InCu2Sb2 in P-3m1; OFR2; density of states within about 0.2 eV of the Fermi level: 0.380 states/eV per atom
wolframite InTaO4 in P2/c, -1% biaxial strain in the (001) plane; HSE06; longest distance from In to its first shell of neighbours: 2.208 Å; strain normal to the (001) plane: 0.890 %
InAgTi4N2 in P-6m2; r2SCAN; density of states within about 0.2 eV of the Fermi level: 0.511 states/eV per atom
SrPt5 in P6/mmm, +1.2% biaxial strain in the (10-10) plane; PBEsol; density of states within about 0.2 eV of the Fermi level: 0.612 states/eV per atom; energy relative to the unstrained cell: 5.229 meV/atom; mean in-plane stress, positive in tension: 3.830 GPa
Sn2PtBa in R-3m; r2SCAN; density: 8.309 g/cm³; mean distance to the nearest neighbour: 2.948 Å; lattice constant a: 4.540 Å; lattice constant c: 19.14 Å; mean distance from the Pt site to its 6 nearest neighbours: 2.767 Å
half-Heusler CoTiSb, -2% axial strain in the [110] direction; PBEsol; volume: 16.3 Å³/atom
InAu2Y3 in P4/mmm, (100) biaxial strain, ε = -1%; HSE06; volume: 24.1 Å³/atom
TaLaMg2Se6 in R-3; r2SCAN (remark: doubtful); mean electron mass: 0.48 m_e
CdZn2S2Se in P3m1; HSE12; volume: 18.4 Å³/atom
RhAsSe in P213, (111) biaxial strain, ε = +0.75%; PET-OMAD-S (machine-learned potential); volume: 17.5 Å³/atom
Zn2Al2S2Se3 in P-3m1; r²SCAN+D3(BJ) (remark: without LO-TO splitting); top optical phonon: 574 cm-1
In3AlP2Sb2 in Pm; optB88-vdW; density of states within about 0.4 eV of the Fermi level: 0.029 states/eV per atom